Crystal	Space group	Theory	Fermi-level DOS projected onto V 3d orbitals (per eV per V atom)	Fermi-level DOS projected onto Co 3d orbitals (per eV per Co atom)	Fermi-level DOS projected onto Zn 3d orbitals (per eV per Zn atom)
VCo₆Zn₅	Cmmm	r2SCAN meta-GGA	0.33	0.69	0.022